DFT results

When unstrained NpSn3 (AuCu3 type, Pm-3m) is measured, the ordered moment is 0.3 μB (for Np, Mössbauer resonance). Calculations on NpSn3 in Pm-3m (+4.5% (001) biaxial strain) with GGA-PBEsol yield a density of states within about 0.4 eV of the Fermi level of 1.718 states/eV per atom, a largest spin moment on one atom of 3.858 μB, an energy relative to the unstrained cell of 28.01 meV/atom and a mean in-plane stress, positive in tension of 3.741 GPa.

Calculations on Fe4CoNi15 in P4/mmm (at a pressure of 6 GPa) with HSE yield a density of states within about 0.4 eV of the Fermi level of 0.222 states/eV per atom, a spin polarisation near the Fermi level of -9.96 % and a largest spin moment on one atom of 3.524 μB.

With r2SCAN+rVV10, we obtain for Mo3VS8 in P-6m2 a density of states within about 0.4 eV of the Fermi level of 0.100 states/eV per atom, a spin polarisation near the Fermi level of -48.91 % and a largest spin moment on one atom of 0.993 μB.

With GGA-PBEsol, we obtain for Mg3NbIr4 in I4_1/amd a density of states within about 0.4 eV of the Fermi level of 0.301 states/eV per atom and an energy relative to the P4/mmm order of 7.928 meV/atom.

Calculations on Ca2CoNi3 in C2/m (+2.4% uniaxial strain along [010]) with GGA-PBEsol yield a density of states within about 0.4 eV of the Fermi level of 1.051 states/eV per atom, a largest spin moment on one atom of 1.052 μB, an energy relative to the unstrained cell of 3.134 meV/atom and a uniaxial stress, positive in tension of 2.852 GPa.

As measured, URh2Si2 (ThCr2Si2 type, I4/mmm) has an ordered moment of 1.95 μB (for U). With r²SCAN, we obtain for URh2Si2 in Fmmm a density of states within about 0.4 eV of the Fermi level of 0.570 states/eV per atom and a largest spin moment on one atom of 2.226 μB.

Calculations on Ti3TaSe8 in P-3m1 with BEEF-vdW yield a density of states within about 0.4 eV of the Fermi level of 0.427 states/eV per atom.

With LDA, we obtain for ordered SnS1.75Te0.25 in P3m1 (lattice fixed to that of W4S7Te) (remark: doubtful: the cells may differ in a second way, such as a distortion that only some of them made, so their differences needn't come from the stated change) a density of states within about 0.4 eV of the Fermi level of 0.428 states/eV per atom.

With optB88-vdW, we obtain for ordered Sn1.25Si0.75Pb in P3m1 (at a pressure of 2 GPa) a density of states within about 0.4 eV of the Fermi level of 0.214 states/eV per atom.

Calculations on MnFe2Al4 in R-3m (at a pressure of 20 GPa) with LDA (remark: doubtful) yield a density of states within about 0.4 eV of the Fermi level of 0.497 states/eV per atom and a largest spin moment on one atom of 2.411 μB.

With r2SCAN-L, we obtain for TaTiRu10 in Pmmm a density of states within about 0.4 eV of the Fermi level of 1.040 states/eV per atom.

Calculations on Y2Hf3ScRh6 in I4mm with v2-sregTM yield a density of states within about 0.4 eV of the Fermi level of 0.687 states/eV per atom.